First-principles data

Cs₂PdHgCl₆(100) (I4/mmm, tetragonal) (14.8 Å film) was studied in HSE06, where its mean distance to the nearest neighbour equals 2.567 Å, its distance between the film's outermost nuclei equals 14.19 Å and its shortest distance between two atoms equals 2.286 Å.

A (100) film of Sc2Se (about 7 Å thick, with Ag for the outermost Sc) was studied in PBEsol, where its mean distance to the nearest neighbour equals 2.675 Å, its height between the outermost atoms equals 6.783 Å and its distance from a replaced site to the nearest atom of the rest of the film equals 2.839 Å.